Calculated properties

Compound & Space group & Functional & Result \\
\hline
Y$_3$Ir$_2$Ge$_4$ & C2/m & r²SCAN & interband contribution to ε$_2$ at 0.5 eV 57; interband contribution to ε$_2$ at 0.75 eV 36; interband contribution to ε$_2$ at 1 eV 28; interband contribution to ε$_2$ at 1.25 eV 24; interband contribution to ε$_2$ at 1.5 eV 19; interband contribution to ε$_2$ at 2 eV 16 \\
C6H5AgN2O2S & P21/c & r2SCAN+rVV10 & E$_f$ -0.17 eV atom⁻¹ \\
Zr$_2$CoAg & P4/mmm & r²SCAN & maximum ρλ over the transport axes 41.4 ×10⁻¹⁶ Ω m² \\
ZrTa$_2$Ir$_9$ & P4/mmm & r²SCAN & real part of the dielectric constant at a wavelength of 633 nm 18; imaginary dielectric function ε$_2$(633 nm) 21 \\